Calculated properties

Crystal, Symmetry, System, Method, Remark, "Local Arrhenius slope at 300 °C, as an activation energy, of the net-transport (not tracer) diffusivity of Cu in the a direction [eV]", log₁₀ of the a-axis Cu diffusivity for net mass transport (not the tracer diffusivity) in cm²/s at 100 °C, log₁₀ of the a-axis Cu diffusivity for net mass transport (not the tracer diffusivity) in cm²/s at 300 °C, log₁₀ of the a-axis Cu diffusivity for net mass transport (not the tracer diffusivity) in cm²/s at 400 °C, pre-exponential factor of the net-transport (not tracer) diffusion coefficient of Cu along a [cm²/s], Activation volume ΔV* of the net-transport diffusion coefficient of Cu along a (not the tracer coefficient) [atomic volumes]
CuAl, C2/m, "0.2 at.% excess Cu, cell with β = 125°", r²SCAN + transition-state theory with r²SCAN vibrations, this method missed its lab check on diffusion in compounds; leaves out a mechanism that could be faster; a lower path may exist, 2.07, -27.7, -18.0, -15.3, 2, 0.72